Simulation summary

We ran r2SCAN+rVV10 on PbSnCu₄Te₆ (Cm) and found that its electronic DOS in a window of about ±0.4 eV centered on the Fermi energy is 0.350 states/eV per atom. We ran TPSS on Ga₄AlP₂Bi₃ (Cm) and found that its electronic DOS in a window of about ±0.4 eV centered on the Fermi energy is 0.065 states/eV per atom. We ran PBEsol+D3 on SnInAu (P4₂/mmc) and found that its calculated electronic band gap is 0.00 eV. When Ca2O2Cl3 (C2/m) (-1% uniaxial strain along [100]) is calculated with DFT-r2SCAN (remark: doubtful: two programs disagree under PBEsol), the lattice parameter c is 6.148 Å, the min. O–1NN distance is 1.343 Å and the first-shell O bond distance (max.) is 1.343 Å. We ran DFT-r2SCAN on Mn₃Ir₃CrV (P6̄m2) (remark: doubtful: a missing or small moment may come from starting with too little spin, or none) and found that its lowest Γ-point phonon frequency excluding acoustic modes (imaginary reported as negative) is -65.05 cm-1. When MgS (P4₂/mnm) is calculated with PBEsol+D3(BJ), the calculated direct gap Eg,dir is 3.157 eV. We ran DFT-PBEsol on In₂CuAgTe₄ (I4̄) and found that its lowest Γ-point phonon frequency excluding acoustic modes (imaginary reported as negative) is 39.47 cm-1. When InNb₂Hf₂ (I4/mmm) is calculated with r2SCAN+SOC, the calculated electronic band gap is 0.00 eV. When KInO2 (P63/mmc) (+2% biaxial strain in the (11-20) plane) is calculated with DFT (LDA), the lowest Γ-point phonon frequency excluding acoustic modes (imaginary reported as negative) is 52.56 cm-1. When ZnCd₂CaO₄ (Imma) is calculated with DFT-HSE06 (remark: doubtful), the hole effective mass mh* harmonically averaged over directions is 0.773 m_0. We ran DFT-PBEsol on SrBaGe (F4̄3m) and found that its average volume per atom is 39.0 Å3/atom. When ZrSrF₆ (Fm3̄m) is calculated with DFT-r2SCAN, the average volume per atom is 21.8 Å3/atom. When L10 IrV (P4/mmm) is calculated with PET-OMat-S (machine-learned potential), the lowest Γ-point phonon frequency excluding acoustic modes (imaginary reported as negative) is 162.2 cm-1. We ran DFT-PBEsol on Ti₅Si (Cmmm) (remark: doubtful: it relaxed to a cell whose proportions differ from the given one's by over 8%) and found that its electronic DOS in a window of about ±0.4 eV centered on the Fermi energy is 1.324 states/eV per atom. When Be₄NaAs₃ (R3̄m) is calculated with DFT-PBEsol, the formation energy is -0.19 eV/atom. When ordered MgSe₀.₂₅Te₀.₇₅ (Cmmm) is calculated with DFT-r2SCAN, the calculated direct gap Eg,dir is 0.972 eV. When CuPSe (Pnma) is calculated with LAK (remark: doubtful: it includes the strain energy of another functional's geometry), the formation energy is -0.18 eV/atom. When CuAg₇ (Fmmm) is calculated with DFT-PBEsol, the calculated electronic band gap is 0.00 eV. We ran DFT (LDA) on GaAgBe₂Se₄ (I4̄2m) and found that its hole effective mass mh* harmonically averaged over directions is 0.298 m_0. When Cu₄YIn (F4̄3m) is calculated with DFT-r2SCAN, the volumetric mass density is 8.222 g/cm³, the mean nearest-neighbour distance is 2.678 Å, the length of lattice vector a is 7.179 Å and the average of the 16 shortest interatomic distances from the In site is 3.008 Å. We ran r2SCAN+SOC on GaZr₂P (Cmcm) and found that its electronic DOS in a window of about ±0.2 eV centered on the Fermi energy is 0.391 states/eV per atom. When Au₅Sc (P4/mmm) is calculated with PET-OMAD-S (machine-learned potential), the elastic constant C44 is 41.92 GPa and the polycrystalline Poisson's ratio ν (Hill average) is 0.398. When SnPtZn (F4̄3m) is calculated with r2SCAN+SOC, the electronic DOS in a window of about ±0.2 eV centered on the Fermi energy is 0.371 states/eV per atom and the Fermi velocity averaged over the Fermi surface is 10.87 10⁵ m/s. We ran DFT-PBEsol on Cs3F2Br (P-3m1) (-3% biaxial strain in the (10-10) plane) and found that its lowest Γ-point phonon frequency excluding acoustic modes (imaginary reported as negative) is 39.42 cm-1, its mean clamped-ion dielectric constant is 2.659 and its static refractive index n(0) averaged over directions is 1.631. When PtCaBr₆ (R3̄) is calculated with DFT-r2SCAN, the conduction-band effective mass is 2.12 m_0. When IrPTe (P2₁3) is calculated with DFT (LDA), the conduction-band effective mass is 0.57 m_0. When Zn₂Sc (Cmmm) is calculated with DFT-HSE06 (remark: doubtful: it includes the strain energy of another functional's geometry), the formation energy is -0.37 eV/atom. We ran DFT-PBEsol on Al₂Co₂Si (P3̄m1) (under uniaxial strain of +1% in the [0001] direction) (remark: without LO-TO splitting) and found that its highest-frequency Γ mode without LO–TO splitting is 389 cm-1. We ran PET-MAD-S 1.6 (machine-learned potential) on LaTlS2 (R-3m) (remark: without LO-TO splitting) and found that its highest-frequency Γ mode without LO–TO splitting is 233 cm-1. We ran rev-vdW-DF2 on Cd₄Mg₂SeSTe₄ (C2) and found that its conduction-band effective mass is 0.07 m_0. We ran DFT-HSE06 on ordered AgZnAl₀.₅In₀.₅Se₃ (P1) and found that its average volume per atom is 25.4 Å3/atom. When Pb2GeSn (P3m1) (-1.6% biaxial strain in the (0001) plane) is calculated with HSE03, the calculated electronic band gap is 0.00 eV.